Calculated properties

formula & symmetry & case & method & remark & conduction-band effective mass [m₀] \\
\hline
Li9NP2 & R-3m & -1.5% biaxial strain parallel to (10-10) & GLLB-SC & doubtful & 0.43 \\
NaAuC2N2 & R-3 & +1% biaxial strain in the (0001) plane & PBEsol & - & 0.22 \\
N8Si5Zr & Pm & - & PBE & - & 1.14 \\
ilmenite-type sodium metabismuthate & - & - & PBE & - & 0.36 \\